Formula  Symmetry  Case  Theory  Remark  Result
Rb2CuAuCl6  I4/mmm  neutral Au vacancy, 40-atom cell  r2SCAN meta-GGA  -  largest atomic spin magnetic moment 0.431 μB
elpasolite FeNaCs2Cl6(110) surface  -  10.9 Å film  DFT (PBEsol)  -  largest atomic spin magnetic moment 3.894 μB
Ir4CoAl5  P4/mmm  (110) surface, 8.4 Å film  BEEF-vdW  doubtful  largest atomic spin magnetic moment 0.378 μB
CoCrLiIO6  R3  -  DFT (PBEsol)  doubtful  largest atomic spin magnetic moment 2.549 μB
Ge3N4  P31c  Be substituting for Ge (site 2 of 2), 1 in 12  r2SCAN meta-GGA  doubtful  largest atomic spin magnetic moment 0.547 μB
TiLiP2O7  P2_1  -  vdW-DF-C09  -  largest atomic spin magnetic moment 0.892 μB
NiCo3(111) surface  Pm-3m  6.0 Å film  r2SCAN meta-GGA  -  largest atomic spin magnetic moment 1.979 μB
Al5PAs2Sb2  R3m  neutral Al vacancy (V_Al) (site 4 of 5), 70-atom cell  r2SCAN meta-GGA  -  largest atomic spin magnetic moment 0.338 μB
UCrO4  P21/c  (001) surface, 8.0 Å film  DFT (PBEsol)  -  largest atomic spin magnetic moment 2.293 μB
ZnFr4P2  R-3m  neutral Zn vacancy (V_Zn), 28-atom cell  DD-RSH-CAM  doubtful: differences from other cells or methods may come from unequal k-meshes, smearings or other settings  largest atomic spin magnetic moment 0.338 μB
Cr2Sr3O8(100) surface  C2  8.6 Å film  HSE06 hybrid DFT  -  largest atomic spin magnetic moment 1.607 μB
NiMg2O3(11-20) surface  P-3m1  7.5 Å film  r2SCAN meta-GGA  -  largest atomic spin magnetic moment 1.674 μB
Al2O3  Pbcn  Mo incorporated on the Al sublattice (Mo_Al), 6.25% Mo  SCAN  doubtful: differences from other cells or methods may come from unequal k-meshes, smearings or other settings  largest atomic spin magnetic moment 2.466 μB
Ba3Rh2BiO9  P-3m1  -  r2SCAN meta-GGA  -  largest atomic spin magnetic moment 0.817 μB
InAgFr2Cl6  Fm-3m  neutral Fr vacancy (V_Fr), 40-atom cell  DFT (PBEsol)  -  largest atomic spin magnetic moment 0.101 μB
SnTi2Sr3O9  P-3m1  neutral Sr vacancy (V_Sr) (site 1 of 2), 30-atom cell  r2SCAN meta-GGA  -  largest atomic spin magnetic moment 0.720 μB
CoCu7  P21/m  (010) surface, 6.2 Å film  HSEsol  doubtful: the result may have an error that comes from the set-up or the analysis  largest atomic spin magnetic moment 2.040 μB
Cu5Co2(100) surface  Immm  6.1 Å film  r2SCAN+rVV10  -  largest atomic spin magnetic moment 2.037 μB
Ni3Pt2Co  P-3m1  -  HSE06 hybrid DFT  doubtful: the run may have ended in a false, metastable or unconverged electronic or spin state  largest atomic spin magnetic moment 2.153 μB
huntite-type Fe3LaB4O12  -  -  r2SCAN+rVV10  not the ground state  largest atomic spin magnetic moment 4.192 μB
triclinic CaGe2O5  -  Na incorporated on the Ge sublattice (Na_Ge) (site 1 of 3), 1 in 8  DFT (PBEsol)  doubtful: two programs disagree under PBEsol  largest atomic spin magnetic moment 0.630 μB
rhombohedral double perovskite TaBiBa2O6  -  Y incorporated on the Ta sublattice (Y_Ta), 1 in 4  r2SCAN meta-GGA  -  largest atomic spin magnetic moment 0.189 μB
FeCr3Mn2O8  R-3m  -  DFT (PBEsol)  -  largest atomic spin magnetic moment 3.701 μB
Sn2Fe2Ag4Se7S  Pm  -  DFT (PBEsol)  not the ground state  largest atomic spin magnetic moment 3.125 μB; formation energy referenced to the Pmn21 phases of Ag2FeSnSe4 and Ag2FeSnS4 -0.240 meV atom⁻¹